Cu2InAlS2Se2 [P1, triclinic] | HSE | formation energy per atom: -0.75 eV per atom
Ta3Nb3W4Mo4 [Amm2, orthorhombic], Amm2 configuration, 67% heteroatomic pairs | PET-OMat-S (machine-learned potential) | formation energy per atom: -0.06 eV per atom
Lu4Co2Sn5 [C2/m, monoclinic] | MACE-MPA-0 (machine-learned potential) | formation energy per atom: -0.53 eV per atom
Ta4MoSe10 [R3m, rhombohedral] | SG4 (remark: doubtful: it includes the strain energy of another functional's geometry) | formation energy per atom: -0.81 eV per atom
AuLi4 [I4/m] | SevenNet-l3i5 (machine-learned potential) | formation energy per atom: -0.33 eV per atom
Zr2S2SeTe [Cm, monoclinic] | r2SCAN+rVV10 | formation energy per atom: -1.58 eV per atom
Al3Se2 [R-3m] | LAK (remark: doubtful: it includes the strain energy of another functional's geometry) | formation energy per atom: -0.10 eV per atom
MoReS4 [Pmmn] | mBEEF (remark: doubtful: it includes the strain energy of another functional's geometry) | formation energy per atom: -0.49 eV per atom
Ba3SiBr2 [Immm] | HSE (remark: doubtful: it includes the strain energy of another functional's geometry) | formation energy per atom: -1.47 eV per atom
HfTi2Cr2N5 [R3m, rhombohedral], R3m configuration, 30% heteroatomic pairs | GGA-PBEsol (remark: not the ground state) | formation energy per atom: -1.33 eV per atom
indium gallium zinc oxide [R3m, rhombohedral] | rVV10 (remark: doubtful: it includes the strain energy of another functional's geometry) | formation energy per atom: -1.78 eV per atom
PdCoNiSi6 [Imm2, orthorhombic] | r2SCAN+rVV10 (remark: doubtful: it includes the strain energy of another functional's geometry) | formation energy per atom: -0.34 eV per atom
CsMoTeO6 [P312, trigonal] | SOGGA | formation energy per atom: -1.65 eV per atom
Gd2CoAl4Pb2 [I4/mmm, tetragonal] | GGA-PBEsol | formation energy per atom: -0.46 eV per atom
infinite-layer SrCuO2 | RPA@r2SCAN | formation energy per atom: -1.91 eV per atom
Ba2N6BrCl [Pm, monoclinic] | PET-MAD-S 1.6 (machine-learned potential) | formation energy per atom: -1.08 eV per atom
W3Co3Al2 [R32, rhombohedral] | MACE-MPA-0 (machine-learned potential) | formation energy per atom: -0.02 eV per atom
C5Cl3BrOS [P21/c, monoclinic] | DFT-LDA (remark: doubtful: it includes the strain energy of another functional's geometry) | formation energy per atom: -0.18 eV per atom
MnCo3Pd2Ni2 [P-4m2, tetragonal] | PET-OMat-S (machine-learned potential) | formation energy per atom: 0.00 eV per atom
WNi7 [P-6m2] | r²SCAN | formation energy per atom: 0.04 eV per atom
rubidium dibromoiodate [R-3m, rhombohedral] | RPA@r2SCAN | formation energy per atom: -1.16 eV per atom
Nb2WReS8 [Amm2, orthorhombic] | r²SCAN (remark: doubtful: it includes the strain energy of another functional's geometry) | formation energy per atom: -1.01 eV per atom
Pb5STe4 [Imm2] | MACE-MPA-0 (machine-learned potential) | formation energy per atom: -0.43 eV per atom
LaLuN2 [P4/mmm, tetragonal] | r²SCAN (remark: doubtful) | formation energy per atom: -1.67 eV per atom
MgMnFe2N [P4/mmm, tetragonal] | MACE-MPA-0 (machine-learned potential) | formation energy per atom: -0.15 eV per atom
Ge2Sn3S2Se8 [P3m1] | r2SCAN+D3(BJ) | formation energy per atom: -0.33 eV per atom
VMnIrAu [Pmmm, orthorhombic] | r2SCAN+rVV10 (remark: doubtful) | formation energy per atom: -0.35 eV per atom
KLaSn2O6 [P4/mmm, tetragonal] | SCAN | formation energy per atom: -2.44 eV per atom
SrInAs [P-6m2] | RPA@r2SCAN | formation energy per atom: -0.60 eV per atom
Mg2Hg3ZnS6 [P3m1, trigonal] | HSE | formation energy per atom: -0.76 eV per atom
Ti2Nb2Cu3 [P3m1] | PET-MAD-S 1.6 (machine-learned potential) | formation energy per atom: -0.04 eV per atom
Ca2CoPtN [P4/mmm] | r²SCAN | formation energy per atom: -0.72 eV per atom